Relaxed structures from a DFT study of the aqueous cleavage of the Sn-O bond of Sn(OH)3-OZn(OH)(H2O)2 (a cluster model of an oxide of In, Ga, Zn or Sn, such as IGZO or ITO) by H3PO4; 3 further explicit waters

They can include metastable forms and fragments. Learned potentials proposed many of the starting structures.

An intermediate (17 H, 14 O, 1 P, 1 Sn and 1 Zn atoms, singlet), relaxed in B3LYP-D4 in a continuum of water:
34
pbc="F F F"
O 1.851 -3.589 -0.974
Zn 0.563 -1.849 -0.873
O 1.82 -0.831 -2.254
O -0.655 -2.7 0.664
O -0.756 -0.273 -1.107
Sn -0.5 1.699 -0.466
O 1.233 1.631 -1.547
O -0.159 3.56 0.319
O -1.851 2.432 -1.784
O -1.02 1.476 3.46
P -0.956 0.623 2.128
O -1.149 -0.817 2.497
O 0.401 0.929 1.394
O -1.964 1.206 1.093
O 1.839 -1.157 0.694
O -0.562 -2.924 -2.378
O -0.746 4.005 2.869
H 2.452 -3.662 -0.215
H 1.71 0.142 -2.021
H 2.759 -1.032 -2.124
H -0.873 -2.007 1.352
H -1.508 -3.023 0.335
H 1.902 2.248 -1.212
H -0.459 4.25 -0.293
H -2.174 1.725 -2.365
H 1.378 -4.437 -1.003
H -1.64 -0.578 -0.851
H -0.556 3.901 1.89
H 1.376 -0.353 1.064
H 1.884 -1.79 1.427
H -1.088 -2.321 -2.928
H -0.021 -3.433 -3.003
H -0.935 2.474 3.293
H -1.593 4.473 2.92

An intermediate (17 H, 14 O, 1 P, 1 Sn and 1 Zn atoms, singlet), relaxed in B3LYP-D4 in a continuum of water:
34
pbc="F F F"
O 0.968 -2.285 1.451
Zn 2.13 -0.757 0.519
O 3.776 -1.199 1.678
O 3.049 0.877 -0.44
O 0.875 0.567 1.352
Sn -0.575 1.628 0.276
O -2.168 2.425 -0.725
O 0.966 2.432 -0.813
O -0.684 3.086 1.689
O -2.635 -1.387 -1.822
P -1.235 -1.412 -1.059
O -0.331 -2.342 -1.834
O -0.679 0.044 -1.088
O -1.459 -1.833 0.399
O 2.144 -1.879 -1.202
O -4.124 0.64 -1.038
O -1.972 0.401 1.547
H 1.241 -3.184 1.209
H 3.888 -2.134 1.92
H 4.635 -0.91 1.326
H 2.311 1.526 -0.671
H 3.495 0.664 -1.275
H -2.453 3.256 -0.312
H 0.723 2.54 -1.746
H 0.001 2.958 2.364
H 0.027 -2.191 1.124
H -4.724 0.95 -1.733
H 0.516 0.221 2.184
H 1.199 -2.101 -1.5
H 2.56 -1.421 -1.949
H -3.44 1.362 -0.93
H -3.242 -0.635 -1.533
H -1.881 -0.557 1.208
H -2.904 0.65 1.426

An intermediate (17 H, 14 O, 1 P, 1 Sn and 1 Zn atoms, singlet), relaxed in B3LYP-D4 in a continuum of water:
34
pbc="F F F"
O 0.672 -2.133 1.43
Zn 1.892 -0.74 0.346
O 3.576 -1.227 1.498
O 2.88 0.713 -0.816
O 1.073 0.776 1.415
Sn -0.447 1.703 0.324
O -0.769 3.144 1.717
O 1.059 2.599 -0.745
O -2.019 2.348 -0.804
O -2.332 -0.826 -2.156
P -1.129 -1.268 -1.217
O -0.317 -2.27 -2
O -0.236 -0.009 -0.915
O -1.682 -1.771 0.12
O 2.143 -2.115 -1.198
O -4.098 0.746 -1.034
O -1.822 0.393 1.515
H 0.965 -3.051 1.317
H 3.631 -2.154 1.784
H 4.429 -1.033 1.077
H 2.256 1.5 -0.9
H 3.05 0.405 -1.72
H -0.036 3.174 2.352
H 0.742 2.908 -1.609
H -2.239 3.265 -0.575
H -0.251 -2.105 1.058
H -4.375 0.428 -0.161
H 0.764 0.473 2.283
H 2.442 -2.98 -0.875
H 1.22 -2.267 -1.583
H -3.38 1.422 -0.858
H -3.052 -0.279 -1.707
H -1.888 -0.514 1.057
H -2.725 0.745 1.583

An intermediate (17 H, 14 O, 1 P, 1 Sn and 1 Zn atoms, singlet), relaxed in B3LYP-D4 in a continuum of water:
34
pbc="F F F"
O -0.991 2.471 0.474
Zn -0.319 0.825 1.651
O -2.329 0.576 2.339
O 1.659 1.178 1.092
O -0.872 -0.446 -0.093
Sn 0.581 -1.815 -1.311
O 1.078 -2.518 0.56
O 1.931 -2.819 -2.445
O 1.913 -0.245 -1.039
O -0.975 1.248 -4.375
P -0.492 0.838 -3.022
O -0.219 -0.7 -2.913
O -1.418 1.234 -1.855
O 0.94 1.533 -2.767
O -0.977 -3.116 -1.424
O 0.008 1.972 3.415
O 0.215 -1.005 2.512
H -1.107 2.189 -0.474
H -2.565 -0.349 2.517
H -3.001 0.896 1.714
H 1.81 2.101 0.837
H 1.83 0.631 0.258
H 0.761 -3.426 0.681
H 1.586 -3.692 -2.688
H 2.823 -0.543 -1.196
H -0.359 3.207 0.458
H -1.622 -1.002 0.181
H -1.237 0.227 -0.805
H -1.471 -2.973 -2.246
H 1.459 0.993 -2.105
H 0.662 2.685 3.329
H -0.79 2.394 3.774
H 0.571 -1.624 1.793
H 0.92 -0.926 3.172

The products' complex (17 H, 14 O, 1 P, 1 Sn and 1 Zn atoms, singlet), relaxed in B3LYP-D4 in a continuum of water:
34
pbc="F F F"
O -0.39 -2.763 -0.122
Zn 1.197 -1.588 0.693
O 1.579 -1.169 -1.318
O 2.17 -3.396 1.133
O -0.058 -1.209 2.273
Sn -1.746 0.816 -0.578
O -2.186 -0.275 1.105
O -0.952 2.133 -2.241
O -2.142 2.6 0.38
O 0.248 3.157 1.346
P 1.074 2.217 0.333
O 0.211 0.915 0.196
O 2.396 1.916 0.997
O 1.165 2.908 -1.019
O -3.527 0.678 -1.55
O 2.808 -0.573 1.475
O -1.036 -0.772 -1.701
H -0.836 -2.133 -0.758
H 2.127 -0.374 -1.415
H 0.681 -0.921 -1.675
H 3.137 -3.355 1.211
H 1.984 -4.128 0.522
H -2.881 -0.932 0.945
H -0.746 1.625 -3.043
H -2.484 3.266 -0.236
H -1.06 -2.993 0.54
H 0.275 -0.515 2.863
H -0.92 -0.848 1.875
H -4.115 1.404 -1.287
H -0.065 2.506 -1.891
H 3.654 -0.834 1.079
H 2.705 0.424 1.302
H -0.721 3.122 1.082
H -1.545 -0.911 -2.514

The reactants' complex (17 H, 14 O, 1 P, 1 Sn and 1 Zn atoms, singlet), relaxed in B3LYP-D4 in a continuum of water:
34
pbc="F F F"
O -0.067 2.51 0.832
Zn 0.112 0.575 1.7
O 0.174 -1.28 2.729
O 1.162 1.45 3.388
O -0.908 -0.288 0.12
Sn -0.294 -1.901 -1.007
O 0.22 -3.527 -2.12
O -1.798 -1.479 -2.297
O 1.396 -0.834 -1.44
O -0.694 3.186 -3.588
P -0.653 1.927 -2.789
O -1.336 0.761 -3.649
O -1.297 1.934 -1.413
O 0.888 1.508 -2.64
O -0.376 -2.919 0.741
O -1.715 1.003 2.794
O 2.064 0.334 0.853
H -0.49 2.413 -0.072
H 1.036 -1.465 3.133
H 0.02 -2.005 2.056
H 1.84 2.095 3.129
H 0.573 1.931 3.992
H 0.85 -4.093 -1.648
H -1.899 -2.187 -2.954
H 2.028 -1.341 -1.976
H 0.795 2.926 0.68
H -1.158 0.458 -0.479
H -1.527 -0.082 -3.136
H -0.043 -3.826 0.655
H 1.059 0.637 -2.177
H -2.311 0.238 2.844
H -2.242 1.707 2.383
H 2.637 -0.242 1.382
H 1.959 -0.123 -0.027
